{"compound": "In dangling bond (backed by two P and one O) with Si in place of the In near the interface of Al2O3 on In-terminated InP(001)", "system": "bottom cation-terminated (001) InP/Al₂O₃ interface #2, site 0.3 Å into InP", "method": "TASK", "remark": "one site in one model; one charge is only metastable; the defect moves or rebonds away from this site; a nearby site is lower; a lower state of another sort isn't counted; the same calculation in HSE06 missed its lab check", "energy of the +1/0 transition level relative to the valence-band edge of InP [eV]": 2.80}